First-principles data

* BaSr3Zn4 [P4/mmm]: r2SCAN meta-GGA reflectivity at 450 nm 64 %, reflectivity at 550 nm 63 %, reflectivity at 633 nm 62 %, reflectivity at 650 nm 62 %
* Hf₄ZnC₂N [R3̄m]: r2SCAN meta-GGA reflectivity at 450 nm 49 %, reflectivity at 550 nm 45 %, reflectivity at 633 nm 45 %, reflectivity at 650 nm 45 %
* Sr₄Pt [Pm3̄m]: r2SCAN meta-GGA reflectivity at 450 nm 27 %, reflectivity at 550 nm 67 %, reflectivity at 633 nm 69 %, reflectivity at 650 nm 69 %
* La4Ag3Ga2 [P-3m1]: r2SCAN meta-GGA reflectivity at 450 nm 53 %, reflectivity at 550 nm 62 %, reflectivity at 633 nm 64 %, reflectivity at 650 nm 64 %
* RhIrPt [P4/nmm]: r2SCAN meta-GGA reflectivity at 450 nm 75 %, reflectivity at 550 nm 79 %, reflectivity at 633 nm 79 %, reflectivity at 650 nm 80 %
* antiperovskite Lu₃InN: r2SCAN meta-GGA reflectivity at 450 nm 50 %, reflectivity at 550 nm 50 %, reflectivity at 633 nm 51 %, reflectivity at 650 nm 52 %
* ZrRhZnAl [F4̄3m]: r2SCAN meta-GGA reflectivity at 450 nm 51 %, reflectivity at 550 nm 45 %, reflectivity at 633 nm 49 %, reflectivity at 650 nm 52 %
* MgZnGa₅ [P4/mmm]: r2SCAN meta-GGA reflectivity at 450 nm 86 %, reflectivity at 550 nm 83 %, reflectivity at 633 nm 83 %, reflectivity at 650 nm 83 %
* Y₂ZrInC [P4/mmm]: r2SCAN meta-GGA reflectivity at 450 nm 52 %, reflectivity at 550 nm 53 %, reflectivity at 633 nm 51 %, reflectivity at 650 nm 51 %
* Sc₄Ni₂Sn₅ [P2/m]: r2SCAN meta-GGA reflectivity at 450 nm 55 %, reflectivity at 550 nm 58 %, reflectivity at 633 nm 61 %, reflectivity at 650 nm 62 %
* Li₈La₇Ge₁₀ [Cmmm]: r2SCAN meta-GGA reflectivity at 450 nm 46 %, reflectivity at 550 nm 46 %, reflectivity at 633 nm 45 %, reflectivity at 650 nm 45 %
* ZrIr₆Zn₅ [Cmmm]: r2SCAN meta-GGA reflectivity at 450 nm 47 %, reflectivity at 550 nm 46 %, reflectivity at 633 nm 47 %, reflectivity at 650 nm 47 %